First-principles data

Within r2SCAN-D4//ωB97X-D3(BJ), the gas-phase ion-pair formation e⁻ + Sn(OH)(dmamp) → Sn(dmamp)⁺ + OH⁻ + e⁻ (dmamp: 1-dimethylamino-2-methyl-2-propoxo) (remark: not checked against measurements) is found to have a thermochemical threshold energy at 0 K of 7.86 eV. the gas-phase dissociative ionization e⁻ + IrOCl2 → IrCl2 + O⁺ + 2 e⁻ was studied in ωB97M-V//ωB97X-D3(BJ) (remark: not checked against measurements), where its thermochemical threshold energy at 0 K equals 17.78 eV. the gas-phase ion-pair formation e⁻ + MoCp2Cl → MoCpCl⁺ + Cp⁻ + e⁻ was studied in ωB97M-V//ωB97X-D3(BJ) (remark: not checked against measurements), where its thermochemical threshold energy at 0 K equals 8.47 eV. the gas-phase dissociative electron attachment e⁻ + SeEtF → SeF + C2H5⁻ was studied in PBE0-D3(BJ)//ωB97X-D3(BJ) (remark: not checked against measurements), where its thermochemical threshold energy at 0 K equals 3.04 eV. the gas-phase dipolar dissociation e⁻ + GeH2F → GeH2⁺ (ion–neutral complex) + F⁻ + e⁻ was studied in PBE0-D3(BJ)//ωB97X-D3(BJ) (remark: not checked against measurements), where its thermochemical threshold energy at 0 K equals 9.78 eV. the gas-phase dissociative electron attachment e⁻ + ZnCl(acac) → Zn(acac)⁻ + Cl (acac: acetylacetonato) was studied in PBE0-D3(BJ)//ωB97X-D3(BJ) (remark: not checked against measurements), where its thermochemical threshold energy at 0 K equals 3.24 eV. Within PBE0-D3(BJ)//ωB97X-D3(BJ), the EI fragmentation Ga(NCO)2 + e⁻ → [NCO]⁺ + Ga(NCO) + 2e⁻ (gas phase) (remark: not checked against measurements) is found to have a thermochemical threshold energy at 0 K of 13.83 eV. Br⁻ production by DEA to gas-phase InBr3(C2H4) with InBr2(C2H4) as the neutral fragment was studied in PBE0-D3(BJ)//ωB97X-D3(BJ) (remark: not checked against measurements), where its thermochemical threshold energy at 0 K equals 0.00 eV.